First-principles data

| Crystal | Symmetry | Method | Energy change from FM to the most stable non-FM ordering [meV per magnetic atom] |
|---|---|---|---|
| Cr3Ir3P2Si | Amm2 | DFT-PBE | -195 |
| β-sodium manganese dioxide | - | r2SCAN+U | -74.6 |
| manganese dioxide (MnO2) | P2/m | r2SCAN+U | -13 |
| spinel cobalt orthogermanate | - | DFT (r2SCAN) | -108 |
| CuO5Pb4 | C2/m | DFT (r2SCAN) | -10.1 |
| CoFe2Ni | Fm-3m | DFT (r2SCAN) | 166 |
| HRbTe2V2 | P4/mmm | r2SCAN+rVV10 | -322 |
| LiNiPd2 | Cmmm | DFT (r2SCAN) | 33 |
| Fe4NiO12Ti3 | P1 | r2SCAN+U | -25 |
| cobalt trifluoride (CoF3) | I4/mcm | r2SCAN+U | -212 |
| CuF4Li2 | Cmce | DFT (r2SCAN) | -65.8 |
| BaVO3 | P4mm | r2SCAN+U | -48.3 |
| Al2CoCu3Ti2 | Pn-3m | DFT-PBE | -28 |
| CoFe2Si | P4/nmm | DFT (r2SCAN) | 112 |
| L21 MnRh2Si | - | DFT (r2SCAN) | 96 |
| HMnO4Sn | Cc | r2SCAN+rVV10 | -12 |
| Cr3Mg2MoO8 | R-3m | DFT (r2SCAN) | -117 |
| GeMn2 | P63/mmc | DFT (r2SCAN) | -58 |
| Cs7V2F11 | I4/mmm | r2SCAN+U | -17 |
| H8MnPu | P-4n2 | DFT (r2SCAN) | 3 |
| MnTcO3 | R-3 | r2SCAN+U | -174 |
| CrFeNa2S4 | P2/m | DFT (r2SCAN) | -60 |
| FeB3O6 | P63/m | r2SCAN+U | -1 |
| Co2(PO4)F | I41/amd | r2SCAN+rVV10 | -21 |